First-principles data

At the DFT (PBEsol) level, the band of the bend of OH bonded to Si (the lower in wavenumber of 2 such; 3 modes per cell) at the reacting site before the step O-H* + O-Ru(C5H5)* → (O)2Ru* + CpH (earlier: RuCp2 binds at O-H and loses Cp as CpH) on amorphous SiO2 with 4.1 OH per nm² (1.5 nm² cell) (remark: such values missed their lab check in r2SCAN+rVV10; one small patch, and a learned potential made the glass) shows an intensity-weighted mean harmonic frequency of 837 cm^-1.
According to hybrid DFT (HSE06), a nearest-neighbor W_Mo–N_S pair in 2H-MoS2 (2H polytype, at the measured lattice, charge -1, Cs symmetry, local vibrational mode: the highest of 4) has a harmonic vibrational frequency of 609 cm^-1.
According to DFT (r2SCAN), Al on Y's site next to Hf on Y's site in cubic Y2O3 in Ia-3 (charge -1, C1 symmetry, local vibrational mode: the 2nd highest of 2 found about its light atoms, mainly a stretch of O-Al) (remark: its lab check passed, but had no case like this) has a harmonic vibrational frequency of 686 cm^-1 and a harmonic vibrational frequency with ¹⁸O substituted for ¹⁶O at an O site 1.78 Å from the defect Al atom of 663 cm^-1.
At the r2SCAN+rVV10 level, the band of the symmetric W-F stretch of F bonded to W (one mode per cell) at the reacting site after the step O-H* + WF6 → O-WF5* + HF on hydroxylated monoclinic HfO2(-111) slab carrying 2.3 bridging and 2.3 terminal OH groups per square nanometer (simulation cell of 1.3 nm²) (remark: such values missed their lab check in r2SCAN+rVV10; other bonds also changed, which the equation doesn't show; the product may have lower forms) shows a harmonic frequency of 710 cm^-1 and a harmonic wavenumber with deuterium substituted for hydrogen of 712 cm^-1.
At the DFT (r2SCAN) level, a nearest-neighbor Li_i–C_As pair in zinc-blende GaAs in F-43m, #216 (charge 0, C3v symmetry, local vibrational mode: the highest of 4, mainly a stretch of Ga-C) shows a harmonic vibrational frequency of 543 cm^-1, a harmonic frequency calculated in the 64-atom host supercell with one k-point of 554 cm^-1, an ω_harm (⁶Li substituted for ⁷Li at the defect Li) of 544 cm^-1 and a harmonic vibrational wavenumber after ¹²C → ¹³C isotopic substitution of the defect's C of 523 cm^-1.
According to r2SCAN+rVV10, the band of the bend of OH bonded to three La (the 3rd highest in wavenumber of 3 such; 2 modes per cell) at the reacting site after the step O-HfCl3* + H2O → O-HfCl2(OH)* + HCl (earlier: HfCl4 binds at O-H and loses Cl as HCl) on hydroxylated hexagonal La2O3(0001), with 10.0 OH per nm² (1.2 nm² cell) (remark: such values missed their lab check in r2SCAN+rVV10; one of several forms of this termination; the product may have lower forms; less sure, as it couples to atoms that were held) has an intensity-weighted mean harmonic frequency of 581 cm^-1 and a harmonic wavenumber with deuterium substituted for hydrogen of 430 cm^-1.
According to rev-vdW-DF2, the band of the bend of CH bonded to two C and two Ru (mixed with the bend of CH bonded to two C and Ru; the higher in wavenumber of 2 such; one mode per cell) at the reacting site after the step RuCp2 → Ru(C5H5)* + C5H5* on clean Ru(0001) (simulation cell of 1.0 nm²) (remark: such values missed their lab check in r2SCAN+rVV10; the product may have lower forms) has a harmonic frequency of 865 cm^-1.
According to DFT (r2SCAN), a nearest-neighbor H_i–Zn_Ga pair in CuAu-type In0.5Ga0.5As (In and Ga in alternate (001) planes (the real alloy is mostly random), charge 0, Cs symmetry, local vibrational mode: the highest of 3, mainly a stretch of As-H) has a harmonic vibrational frequency of 2104 cm^-1, a harmonic frequency calculated in the 64-atom host supercell with one k-point of 2106 cm^-1 and a harmonic vibrational frequency of the deuterated defect (H → D) of 1497 cm^-1.